Relaxed structures from a DFT study of these cases:
- an As vacancy with added NH near the interface of Al2O3 on cation-terminated In0.5Ga0.5As(001)
- an As vacancy near the interface of Al2O3 on cation-terminated In0.5Ga0.5As(001)

They can include metastable forms and reference structures, such as a clean host or a free molecule. Learned potentials proposed many of the starting structures, and made any amorphous part.

A periodic cell (Al58As47Ga28H3In28NO98, net moment 1 μB), relaxed in HSE06:
263
Lattice="11.849 0 0 0 11.7451 0 0.4268 0.5867 31.418" pbc="T T T"
In 6.505 5.638 0.025
In 0.499 0.114 0.067
Ga 9.087 3.14 0.08
O 7.865 10.583 0.129
Ga 2.668 3.312 0.241
In 11.427 6.601 0.272
In 6.145 0.052 0.474
Ga 2.918 9.164 0.831
Ga 8.968 9.267 0.838
As 4.402 4.723 1.53
As 7.66 1.807 1.661
As 10.267 4.702 1.658
As 1.695 1.667 1.833
As 1.552 7.467 1.821
As 7.535 7.456 1.754
As 10.562 10.766 1.872
As 4.437 10.608 2.009
In 0.056 3.211 3.125
In 5.943 3.254 3.089
Ga 9.039 0.355 3.219
Ga 3.111 6.074 3.186
Ga 8.897 6.062 3.246
In 6.009 8.947 3.294
In 0.091 9.107 3.314
Ga 3.022 0.33 3.398
As 1.698 4.623 4.637
As 7.651 10.525 4.623
As 4.484 1.778 4.722
As 10.331 1.822 4.717
As 7.536 4.616 4.701
As 4.351 7.569 4.736
As 10.317 7.559 4.676
As 1.694 10.529 4.797
In 6.057 0.223 6.137
In 0.107 6.111 6.122
Ga 8.972 9.057 6.135
In 11.904 0.293 6.169
Ga 3.053 3.195 6.159
Ga 8.941 3.209 6.19
In 5.986 6.114 6.179
Ga 3.038 9.052 6.233
As 1.685 1.731 7.635
As 7.61 1.703 7.649
As 10.345 4.667 7.623
As 7.588 7.609 7.619
As 4.445 10.524 7.633
As 10.325 10.528 7.617
As 4.405 4.641 7.65
As 1.658 7.572 7.659
Ga 3.058 0.239 9.079
Ga 8.98 0.237 9.112
In 6.013 3.174 9.112
In 11.927 3.19 9.108
Ga 3.031 6.091 9.105
Ga 8.969 6.138 9.071
In 5.999 9.048 9.129
In 11.906 9.067 9.1
As 4.425 1.687 10.565
As 10.361 1.698 10.588
As 1.667 4.651 10.594
As 7.62 4.667 10.557
As 4.411 7.53 10.571
As 10.325 7.581 10.565
As 1.671 10.533 10.551
As 7.598 10.524 10.582
Ga 3.054 3.147 12.01
Ga 9.001 3.206 12.021
Ga 2.993 8.988 11.972
Ga 8.947 9.033 12.028
In 6.047 0.272 12.067
In 11.983 0.266 12.082
In 6.017 6.087 12.074
In 11.92 6.135 12.057
As 4.382 10.45 13.366
As 7.616 1.815 13.516
As 4.395 4.585 13.505
As 10.377 4.636 13.547
As 7.619 7.551 13.541
As 10.348 10.495 13.451
As 1.711 1.773 13.573
As 1.622 7.619 13.553
Ga 9.087 0.336 14.846
Ga 3.039 11.855 14.846
Ga 2.893 5.969 14.904
In 5.902 9.006 14.889
Ga 9.006 6.075 15.028
In 5.983 3.216 15.074
In 0.241 3.375 15.106
In 11.763 8.995 15.059
N 1.724 4.812 15.993
As 7.603 10.608 16.135
As 4.678 1.265 16.313
As 4.402 7.396 16.345
As 1.598 10.553 16.34
H 2.388 4.173 16.439
As 10.465 1.679 16.47
As 7.665 4.569 16.553
As 10.381 7.384 16.632
Ga 8.789 9.032 17.51
Ga 2.877 8.839 17.562
In 0.612 5.705 17.735
In 6.378 6.461 17.803
In 0.379 0.432 18.027
Ga 8.947 2.872 18.01
O 1.46 7.699 18.15
In 6.5 11.94 18.087
Ga 3.47 1.894 18.214
O 7.319 8.208 18.405
O 1.655 2.06 18.589
O 7.95 1.509 18.926
O 4.454 3.228 19.034
H 9.698 3.763 19.036
O 3.358 9.833 18.954
O 8.765 10.175 19.092
O 3.493 5.966 19.487
O 4.059 0.793 19.646
O 0.828 4.637 19.692
Al 0.881 8.236 19.682
O 5.945 10.548 19.712
Al 4.665 4.766 19.798
O 6.147 5.784 19.794
O 11.31 9.227 19.831
Al 7.265 9.349 19.781
O 11.684 11.684 19.959
Al 1.235 2.968 20.058
Al 10.178 10.646 20.132
Al 4.134 10.812 20.099
Al 4.454 2.252 20.727
O 11.82 7.037 20.659
Al 8.066 1.467 20.761
O 11.545 2.496 20.791
O 2.252 8.273 20.828
O 6.331 2.16 20.935
Al 3.178 6.805 20.934
O 9.632 0.516 21.098
O 2.662 2.948 21.121
Al 0.522 5.501 21.181
O 7.186 8.242 21.203
Al 6.243 6.698 21.343
O 4.84 4.011 21.425
O 8.619 3.1 21.488
Al 10.908 8.406 21.461
O 9.52 9.638 21.486
Al 11.489 0.83 21.6
O 3.25 10.595 21.739
Al 10.358 3.275 21.907
Al 6.782 3.678 21.925
O 2.181 5.663 21.936
O 4.601 6.947 21.959
O 7.431 11.918 21.951
O 4.388 1.121 22.216
O 10.996 4.921 22.163
Al 2.178 9.241 22.331
O 1.306 0.92 22.373
O 6.994 5.445 22.355
Al 3.098 4.116 22.451
O 9.833 7.42 22.502
Al 8.431 8.598 22.549
O 0.355 9.099 22.506
Al 6.072 1.059 22.649
Al 9.047 11.471 22.804
Al 2.907 12.041 22.837
O 10.919 11.457 23.01
O 11.072 2.347 23.235
O 6.598 2.686 23.37
Al 10.323 6.023 23.44
O 2.884 8.112 23.548
O 1.639 3.773 23.604
O 4.185 4.792 23.693
O 8.561 9.982 23.725
Al 1.098 2.07 23.767
Al 3.825 6.591 23.777
Al 11.883 10.274 23.814
O 8.917 1.166 23.948
O 7.58 7.709 23.872
Al 7.351 5.99 24.032
O 1.871 10.381 23.997
O 9.007 5.19 24.232
O 2.842 1.303 24.346
O 6.258 0.46 24.405
O 11.772 6.376 24.407
Al 7.419 1.773 24.605
Al 1.208 5.131 24.721
O 5.264 6.826 24.756
Al 10.366 1.708 24.896
Al 2.442 8.996 25.015
Al 8.191 8.957 25.139
O 12.139 1.47 25.217
Al 5.071 4.733 25.239
O 6.841 4.822 25.242
O 2.648 5.974 25.233
O 11.071 9.593 25.218
O 6.382 9.57 25.434
O 9.499 7.603 25.56
Al 8.581 4.163 25.716
Al 11.429 7.799 25.677
O 10.284 3.385 25.781
Al 3.732 1.511 25.874
Al 5.42 8.178 25.904
Al 6.127 11.253 25.892
O 4.646 3.088 25.957
O 7.885 2.543 26.058
O 1.283 8.346 26.146
O 3.75 8.804 26.155
O 9.793 0.532 26.291
O 1.062 4.342 26.305
O 4.627 11.87 26.549
O 8.635 9.733 26.709
Al 10.328 10.536 26.688
Al 0.779 1.082 26.829
O 4.552 5.404 26.907
Al 2.646 5.146 27.005
O 11.177 6.607 27.037
O 12.134 11.209 27.05
O 2.431 1.526 27.114
Al 11.456 3.695 27.093
Al 9.412 6.685 27.057
O 6.616 7.496 27.08
O 6.991 12.088 27.238
O 8.76 5.077 27.251
Al 8.505 1.318 27.384
Al 2.632 8.145 27.539
Al 4.873 3.71 27.721
O 11.59 2.098 27.867
O 1.953 6.506 27.955
Al 7.676 8.864 28.043
Al 5.629 6.365 28.116
O 3.123 3.853 28.198
O 10.868 9.48 28.203
O 4.207 7.622 28.342
Al 12.149 6.243 28.432
Al 5.448 12.181 28.365
O 4.934 2.151 28.475
O 8.799 2.712 28.527
O 6.289 4.652 28.455
O 8.901 7.489 28.474
O 6.119 9.725 28.463
O 2.005 9.568 28.646
Al 0.408 10.443 28.599
Al 8.025 4.257 28.715
O 11.787 4.531 28.681
Al 3.105 1.999 28.751
O 9.266 12.103 28.852
O 3.748 11.944 29.141
Al 10.627 1.412 29.233
Al 5.218 8.586 29.412
Al 10.035 8.503 29.454
O 8.495 9.541 29.509
O 11.485 7.216 29.673
Al 3.062 10.506 29.736
O 11.802 11.787 29.713
O 6.168 7.117 29.754
Al 8.087 11.188 29.781
O 6.536 12.068 29.845
O 1.74 2.157 29.91
Al 0.656 3.559 30.017
O 8.316 4.768 30.441
O 10.905 2.7 30.553
O 4.193 9.393 30.56
H 4.138 3.258 30.683
O 1.502 4.659 31.077
O 10.458 8.793 31.188
O 2.165 10.79 31.221
